Compound	Symmetry	Method	net magnetization [Bohr magnetons per atom]
intermetallic Ca2HgZn2	I4/mmm	DFT (r2SCAN)	0.00